YAg2Si2 (space group I4/mmm), Ca substituting for Y, 1 in 5
functional: HSE06
electronic density of states near the Fermi level (within about 0.4 eV): 0.193 states/eV per atom

TaNb2W3 (space group P4/mmm), (110) surface, 6.8 Å film
functional: HSE06
electronic density of states near the Fermi level (within about 0.2 eV): 0.719 states/eV per atom